Calculated properties

| Formula | Symmetry | System | experiment | Method | Result |
|---|---|---|---|---|---|
| orthorhombic IrMoNiW | Pmmm | - | - | r²SCAN+rVV10 | theoretical bandgap 0.0 eV |
| monoclinic Hf2N6Ti3Zr | C2/m | at 3 gigapascals | - | DFT-r2SCAN | longest center-to-vertex distance in the N coordination polyhedron 2.249 Å; relative volume change -1.078 % |
| Sc2Se3 | Pnma | - | - | rVV10 | Debye temperature from elastic constants 315.5 K |
| orthorhombic Ga2NSb | Pmc2_1 | at 8 gigapascals | - | r²SCAN+D3(BJ)-ATM | density of states within about 0.2 eV of the Fermi energy 0.162 states/eV per atom |
| trigonal magnesium metaphosphate | P-31m | at the lattice parameters of MgAs2O6 | - | DFT-HSE06 | theoretical smallest direct gap 6.028 eV |
| tetragonal MoTaW3 | I4mm | - | - | r²SCAN+rVV10 | theoretical bandgap 0.0 eV |
| ScRhGaAl4 | P4/mmm | - | - | DFT-PBEsol | electrical resistivity at 300 K 13 μΩ cm |
| Cu2CdGeS4 | I-42m | - | - | DFT-PBEsol | heat of formation -0.4 eV/atom |
| tetragonal Au6CdPd | I4/mmm | - | - | HSEsol | cell volume per atom 17 Å^3/atom |
| hexagonal NScZr | P-6m2 | - | - | DFT-r2SCAN | cell parameter a 3.188 Å; c-axis length 10.85 Å; mass per unit volume 5.223 g cm⁻³; mean nearest-neighbour distance 2.368 Å |
| monoclinic BaSe4Sn2Sr | P2/m | - | - | WC | theoretical smallest direct gap 0.941 eV |
| Pb4S3SeTe4 | P3m1 | - | - | rVV10 | cell volume per atom 31 Å^3/atom |
| In3SbSe2 | I4/mmm | +0.8% uniaxial strain along [110] | - | DFT-PBEsol | cell parameter a 4.194 Å; c-axis length 17.43 Å; mass per unit volume 6.759 g cm⁻³; mean nearest-neighbour distance 2.834 Å; shortest center-to-vertex distance in the In coordination polyhedron 2.776 Å; longest center-to-vertex distance in the In coordination polyhedron 2.981 Å |
| orthorhombic MoTa3 | Immm | - | - | HSE03 | theoretical bandgap 0.0 eV |
| AlTiSiN | P63mc | - | - | DFT-r2SCAN | cell parameter a 2.830 Å; c-axis length 13.85 Å; mass per unit volume 4.045 g cm⁻³; mean nearest-neighbour distance 2.198 Å |
| orthorhombic AlZr | Pnma | - | AlZr (Cmcm): band gap = 0 eV (metallic, no gap) | DFT-HSE06 | theoretical bandgap 0.0 eV |